First-principles data

Task: estimate the MS-B86bl result for the (100) facet of LaVO4 [P4/nbm, no. 125] (11.5 Å thick film).
Answer: IP 6.9 eV

Q: What does HSE06 hybrid DFT give for the (010) surface of MgCd4SeTe4 [Cm] (6.8 Å film)?
A: The IP is 5.9 eV.

Q: What does GAM give for a sheet of TiSnS3Se (remark: doubtful)?
A: The IP is 6.1 eV.

Q: What does HSE06 hybrid DFT give for the (010) surface of Cu2HgSiSSe3 [Cm] (8.0 Å film)?
A: The IP is 6.3 eV.